orthorhombic AlIn₇PAs₇ [Pmm2, no. 25], neutral vacant In site (site 5 of 7), 32-atom supercell, referenced to the pure elements by DFT (r2SCAN) (remark: doubtful: it includes the strain energy of another functional's geometry) -> formation energy E_f 4.47 eV
orthorhombic tungsten titanium molybdenum telluride (W₂TiMoTe₈) [Pmm2, no. 25], neutral Te on the W site (site 1 of 2), 24-atom supercell, referenced to the pure elements by DFT (r2SCAN) (remark: doubtful: it includes the strain energy of another functional's geometry) -> formation energy E_f 2.78 eV
tetragonal bismuth sodium titanate (NaBiTi₂O₆) [P4mm, no. 99], neutral vacant Na site, 40-atom supercell, referenced to the pure elements by hybrid DFT (HSE06) (remark: doubtful: it includes the strain energy of another functional's geometry) -> formation energy E_f 5.25 eV
cubic YAg₅ intermetallic [F4̄3m, no. 216], neutral Ag on the Y site, supercell of 24 atoms, under silver-rich conditions by hybrid DFT (HSE06) (remark: doubtful: it includes the strain energy of another functional's geometry) -> formation energy E_f 0.96 eV
TaNbMoRh [F-43m], neutral Mo-on-Ta antisite, 32-atom cell, from the pure elements by rev-vdW-DF2 (remark: doubtful: it includes the strain energy of another functional's geometry) -> formation energy E_f 0.89 eV
monoclinic potassium actinium lanthanum sulfide (K₂AcLaS₄) [P2/m, no. 10], neutral Cu in an interstitial position, 32-atom supercell, referenced to the pure elements by r2SCAN+D4 -> formation energy E_f 2.46 eV
tetragonal strontium ruthenium iron oxide (Sr₄RuFe₃O₁₂) [P4/mmm, no. 123], neutral vacant Fe site (site 1 of 3), 40-atom supercell, referenced to the pure elements by hybrid DFT (HSE06) (remark: doubtful: it includes the strain energy of another functional's geometry) -> formation energy E_f 7.26 eV
orthorhombic niobium tungsten molybdenum carbide (Nb₂W₃MoC₆) [Pmm2, no. 25], neutral vacant W site (site 3 of 3), 48-atom supercell, referenced to the pure elements by DFT (r2SCAN) -> formation energy E_f 5.47 eV
TaPtTe5 [P21/m], neutral Te vacancy (2-fold site), 28-atom cell, from the pure elements by DFT (LDA) (remark: doubtful: it includes the strain energy of another functional's geometry) -> formation energy E_f 2.10 eV
orthorhombic MnPt₂Cu₅ intermetallic [Pbam, no. 55], neutral vacant Pt site, 32-atom supercell, referenced to the pure elements by r2SCAN+rVV10 (remark: doubtful: it includes the strain energy of another functional's geometry) -> formation energy E_f 2.47 eV
Bi3SbSTe5 [Cm], neutral Te vacancy (site 3 of 5), 30-atom cell, from the pure elements by r2SCAN+D3(BJ) -> formation energy E_f 1.75 eV
monoclinic HgC₄N₂H₄Br₂ [C2/m, no. 12], neutral vacant N site, 26-atom supercell, referenced to the pure elements by SevenNet-l3i5+D3(BJ) (machine-learned potential) -> formation energy E_f 1.01 eV
Hg3Zn5S6Se2 [P3m1], neutral Zn vacancy (site 4 of 5), 48-atom cell, from the pure elements by r2SCAN+rVV10 -> formation energy E_f 3.28 eV
hexagonal BaPd₂Al₉ intermetallic [P6/mmm, no. 191], neutral Al on the Pd site, 24-atom supercell, referenced to the pure elements by SevenNet-0 (machine-learned potential) -> formation energy E_f 2.67 eV
tetragonal Hf₅Pt₃ intermetallic [I4/mcm, no. 140], neutral vacant Hf site (15-fold site), supercell of 32 atoms, under hafnium-rich conditions by DFT (PBEsol) -> formation energy E_f 2.71 eV
cubic Laves phase Ir₂Sc, neutral Ir on the Sc site, supercell of 24 atoms, under iridium-rich conditions by DFT (LDA) (remark: doubtful: it includes the strain energy of another functional's geometry) -> formation energy E_f 1.95 eV
tetragonal ZnAl intermetallic [P4/nmm, no. 129], neutral C in an interstitial position, supercell of 32 atoms, under aluminum-rich conditions by AM05 (remark: doubtful: it includes the strain energy of another functional's geometry) -> formation energy E_f 1.47 eV
trigonal calcium copper zinc antimonide (Ca₃Cu₂Zn₂Sb₄) [P3̄m1, no. 164], neutral Zn on the Sb site (4-fold site), 44-atom supercell, referenced to the pure elements by AM05 (remark: doubtful: it includes the strain energy of another functional's geometry) -> formation energy E_f 1.62 eV
WTiMo2Se8 [Imm2], neutral Mo-on-Se antisite (site 4 of 4), 24-atom cell, from the pure elements by r2SCAN+rVV10 -> formation energy E_f 3.81 eV
tetragonal hafnium zirconium titanium oxide (Hf₂ZrTiO₈) [P4̄2m, no. 111], neutral interstitial Hf, 24-atom supercell, referenced to the pure elements by hybrid DFT (HSE06) (remark: doubtful: it includes the strain energy of another functional's geometry) -> formation energy E_f 3.08 eV
Ta3Nb8 [C2/m], neutral Nb vacancy (next to 4 Nb and 4 Ta), 33-atom cell, Ta-rich by DFT (PBEsol) -> formation energy E_f 3.01 eV
monoclinic LiH₃O₂ [C2/m, no. 12], neutral vacant H site (site 2 of 2), 48-atom supercell, referenced to the pure elements by DFT (LDA) (remark: doubtful: it includes the strain energy of another functional's geometry) -> formation energy E_f 3.55 eV
SrCaPd4In2 [P-6m2], neutral In vacancy, 32-atom cell, from the pure elements by hybrid DFT (HSE06) (remark: doubtful: it includes the strain energy of another functional's geometry) -> formation energy E_f 2.26 eV
cubic TaRuFeAl intermetallic [F4̄3m, no. 216], neutral Al on the Fe site, 32-atom supercell, referenced to the pure elements by r2SCAN+rVV10 -> formation energy E_f 1.06 eV
orthorhombic Al₇P₆As [Imm2, no. 44], neutral vacant P site (site 1 of 3), 28-atom supercell, referenced to the pure elements by SCAN+rVV10 (remark: doubtful: it includes the strain energy of another functional's geometry) -> formation energy E_f 4.55 eV
trigonal CoCuAl₄ intermetallic [P3m1, no. 156], neutral vacant Co site, 24-atom supercell, referenced to the pure elements by PET-OMat-S (machine-learned potential) -> formation energy E_f 1.33 eV
Ru2GaP [P4/mmm], neutral Ga vacancy, 32-atom cell, from the pure elements by DFT (PBEsol) -> formation energy E_f 1.58 eV
tetragonal Mg₄In₄Sn intermetallic [I4/mmm, no. 139], neutral interstitial Sn, 27-atom supercell, referenced to the pure elements by PET-OMat-S (machine-learned potential) -> formation energy E_f 1.70 eV
rhombohedral Zn₅Hg₂S₆Te [R3m, no. 160], neutral vacant Zn site (site 5 of 5), 42-atom supercell, referenced to the pure elements by DFT (LDA) (remark: doubtful: it includes the strain energy of another functional's geometry) -> formation energy E_f 1.91 eV
trigonal W₄STe₇ [P3m1, no. 156], neutral vacant Te site (site 7 of 7), 36-atom supercell, referenced to the pure elements by MACE-MPA-0 (machine-learned potential) (remark: doubtful: it includes the strain energy of another functional's geometry) -> formation energy E_f 2.00 eV
WMo3Cu2Al10 [Cmmm], neutral Al-on-Mo antisite (next to 12 Al), 32-atom cell, from the pure elements by DFT (r2SCAN) -> formation energy E_f 2.55 eV
Sc6PtTe2 [P31m], neutral Sc interstitial, 27-atom cell, from the pure elements by PET-OMat-S (machine-learned potential) -> formation energy E_f 3.42 eV